Calculated properties

Si(110), each top Si atom capped by one H, after adsorption of 0.8 HF nm⁻², removal of one surface atom as SiHF(g), 1.25 nm² cell
functional: rev-vdW-DF2//r2SCAN+rVV10
remark: not checked against measurements; a rebuilt layer, which a real surface needn't reach; an upper bound
ΔE_rem (minimum over sites found, any ligands supplied by the surface): 3.99 eV

bare Cu(111) following chlorine adsorption, 6.1 × 10¹⁴ cm⁻² Cl added, removal of one surface atom as CuCl(g), 0.66 nm² cell
functional: RPBE//r2SCAN+rVV10
remark: not checked against measurements; an upper bound
ΔE_rem (minimum over sites found, any ligands supplied by the surface): 2.65 eV

germanium (100) surface, initially bare with p(2×2) buckled dimers, after adsorption of 4.7 × 10¹⁴ HF molecules/cm², removal of one surface atom as GeF(g), 1.28 nm² cell
functional: RPBE//r2SCAN+rVV10
remark: not checked against measurements; a rebuilt layer, which a real surface needn't reach; an upper bound
ΔE_rem (minimum over sites found, any ligands supplied by the surface): 3.23 eV

F-adsorbed monolayer MoS2 at a coverage of 11.5 F nm⁻², removal of one surface atom as SF4(g), 1.40 nm² cell
functional: RPBE//r2SCAN+rVV10
remark: not checked against measurements; a rebuilt layer, which a real surface needn't reach; an upper bound; its electronic state is in doubt
ΔE_rem (minimum over sites found, any ligands supplied by the surface): 8.96 eV

initially bare Ru(0001), after adsorbing 11.9 Br per nm², removal of one surface atom as RuBr3(g), 0.76 nm² cell
functional: RPBE//r2SCAN+rVV10
remark: not checked against measurements; a rebuilt layer, which a real surface needn't reach; an upper bound
ΔE_rem (minimum over sites found, any ligands supplied by the surface): 0.76 eV

initially unpassivated, dimerized diamond (100) in the symmetric (2×1) structure, after adsorbing 2.0 fluorine atoms per nm², removal of one surface atom as CF2(g), 1.01 nm² cell
functional: RPBE//r2SCAN+rVV10
remark: not checked against measurements; an upper bound; its electronic state is in doubt; r2SCAN+rVV10's magnetism here may be an artefact
ΔE_rem (minimum over sites found, any ligands supplied by the surface): 7.35 eV

initially pristine α-quartz SiO2(0001) siloxane surface in which 3.5 oxygen atoms per nm² have each been exchanged for 2 Cl, removal of one surface atom as SiCl4(g), 1.44 nm² cell
functional: HSE06//r2SCAN+rVV10
remark: not checked against measurements; a rebuilt layer, which a real surface needn't reach; an upper bound
ΔE_rem (minimum over sites found, any ligands supplied by the surface): 4.15 eV

bare Al(110) following iodine adsorption, 4.4 × 10¹⁴ cm⁻² I added, removal of one surface atom as AlI3(g), 0.90 nm² cell
functional: rev-vdW-DF2//r2SCAN+rVV10
remark: not checked against measurements; an upper bound
ΔE_rem (minimum over sites found, any ligands supplied by the surface): 2.25 eV

initially clean RuAl(110) after adsorption of 8.0 O atoms per nm², removal of one surface atom as AlO(g), 1.00 nm² cell
functional: r2SCAN+rVV10
remark: not checked against measurements; a rebuilt layer, which a real surface needn't reach; an upper bound; r2SCAN+rVV10's magnetism here may be an artefact
ΔE_rem (minimum over sites found, any ligands supplied by the surface): 8.23 eV

OH-terminated amorphous HfO2 (6.7 nm⁻² initially) after OH-to-F exchange of 5.0 nm⁻², removal of one surface atom as HfF4(g), 1.20 nm² cell
functional: rev-vdW-DF2//r2SCAN+rVV10
remark: not checked against measurements; a rebuilt layer, which a real surface needn't reach; an upper bound; one patch of a glass that a learned potential made
ΔE_rem (minimum over sites found, any ligands supplied by the surface): 4.41 eV

initially bare bixbyite Y2O3(111), after adsorbing 6.2 HF per nm², removal of one surface atom as H2O(g), 1.94 nm² cell
functional: r2SCAN+rVV10
remark: not checked against measurements; a rebuilt layer, which a real surface needn't reach; an upper bound
ΔE_rem (minimum over sites found, any ligands supplied by the surface): 0.83 eV

fluorinated MgO(111) surface (13.1 bridging F/nm²) after substitution of 4.4 O/nm² with 2 F per O, removal of one surface atom as MgF2(g), 0.92 nm² cell
functional: RPBE//r2SCAN+rVV10
remark: not checked against measurements; a rebuilt layer, which a real surface needn't reach; an upper bound
ΔE_rem (minimum over sites found, any ligands supplied by the surface): 3.52 eV

initially bare wurtzite ZnO(10-10), after replacing 3.0 O per nm² by 2 F each, removal of one surface atom as ZnF2(g), 1.34 nm² cell
functional: RPBE//r2SCAN+rVV10
remark: not checked against measurements; an upper bound
ΔE_rem (minimum over sites found, any ligands supplied by the surface): 2.51 eV

initially clean InP(110) after adsorption of 12.2 Cl atoms per nm², removal of one surface atom as InCl(g), 1.47 nm² cell
functional: HSE06//r2SCAN+rVV10
remark: not checked against measurements; a rebuilt layer, which a real surface needn't reach; an upper bound
ΔE_rem (minimum over sites found, any ligands supplied by the surface): 1.77 eV

fluorine-modified α-Al2O3(0001) (10.2 O/nm² of the bare surface replaced, each by 2 F), removal of one surface atom as AlF3(g), 1.37 nm² cell
functional: RPBE//r2SCAN+rVV10
remark: not checked against measurements; a rebuilt layer, which a real surface needn't reach; an upper bound
ΔE_rem (minimum over sites found, any ligands supplied by the surface): 1.17 eV

restructured amorphous InGaZnO4 bearing OH groups, of which 3.4 per nm² have been replaced with bromine, removal of one surface atom as GaBr3(g), 1.16 nm² cell
functional: RPBE//r2SCAN+rVV10
remark: not checked against measurements; a rebuilt layer, which a real surface needn't reach; an upper bound; one patch of a glass that a learned potential made
ΔE_rem (minimum over sites found, any ligands supplied by the surface): 3.64 eV

AlN(0001) surface precovered with 3/4 ML NH2 and 1/4 ML NH3 atop Al, with 6.0 HF per nm² then adsorbed, removal of one surface atom as NH3(g), 1.00 nm² cell
functional: HSE06//r2SCAN+rVV10
remark: not checked against measurements; an upper bound; the polar slab has an unscreened field
ΔE_rem (minimum over sites found, any ligands supplied by the surface): 0.36 eV

initially bare m-ZrO2(-111) after adsorption of 10.5 HF/nm², removal of one surface atom as ZrF4(g), 1.33 nm² cell
functional: RPBE//r2SCAN+rVV10
remark: not checked against measurements; a rebuilt layer, which a real surface needn't reach; an upper bound
ΔE_rem (minimum over sites found, any ligands supplied by the surface): 1.48 eV

rearranged bare (010)-oriented beta-Ga2O3 surface that has adsorbed 2.9 × 10¹⁴ HCl molecules/cm², removal of one surface atom as H2O(g), 1.37 nm² cell
functional: rev-vdW-DF2//r2SCAN+rVV10
remark: not checked against measurements; an upper bound
ΔE_rem (minimum over sites found, any ligands supplied by the surface): 1.86 eV

initially clean rutile TiO2(110) with 2.6 O atoms per nm² each replaced by 2 Cl atoms, removal of one surface atom as TiCl4(g), 1.15 nm² cell
functional: HSE06//r2SCAN+rVV10
remark: not checked against measurements; a rebuilt layer, which a real surface needn't reach; an upper bound; sensitive to the slab's thickness
ΔE_rem (minimum over sites found, any ligands supplied by the surface): 2.95 eV

bare Ag(111) following chlorine adsorption, 6.9 × 10¹⁴ cm⁻² Cl added, removal of one surface atom as Ag(g), 0.86 nm² cell
functional: r2SCAN+rVV10
remark: not checked against measurements; an upper bound
ΔE_rem (minimum over sites found, any ligands supplied by the surface): 3.22 eV

initially bare NiSi(010), in the setting Pnma, whose b is the shortest axis, after adsorbing 14.2 Br per nm², removal of one surface atom as SiBr4(g), 1.13 nm² cell
functional: rev-vdW-DF2//r2SCAN+rVV10
remark: not checked against measurements; a rebuilt layer, which a real surface needn't reach; an upper bound; the starting surface has a lower form
ΔE_rem (minimum over sites found, any ligands supplied by the surface): 0.10 eV

Si0.5Ge0.5(100)-(2×1), with one H on each dimer atom, after adsorbing 2.4 HF per nm², removal of one surface atom as GeH2(g), 1.23 nm² cell
functional: r2SCAN+rVV10
remark: not checked against measurements; a rebuilt layer, which a real surface needn't reach; an upper bound; one random arrangement of the alloy
ΔE_rem (minimum over sites found, any ligands supplied by the surface): 3.21 eV

bare Mo(110) following fluorine adsorption, 21.5 × 10¹⁴ cm⁻² F added, removal of one surface atom as MoF4(g), 0.84 nm² cell
functional: rev-vdW-DF2//r2SCAN+rVV10
remark: not checked against measurements; a rebuilt layer, which a real surface needn't reach; an upper bound
ΔE_rem (minimum over sites found, any ligands supplied by the surface): 2.14 eV